{"formula": "Y₈IrZn₂", "sg": "C2/m, #12", "case": "(100) facet, 8.4 Å thick", "xc": "vdW-DF3-opt1", "calculated band gap E_g [eV]": 0.00}
{"formula": "Ti₈CN₃", "sg": "P-4m2, #115", "xc": "DFT-r2SCAN", "cell length a [Å]": 4.158, "c-axis lattice parameter [Å]": 8.892}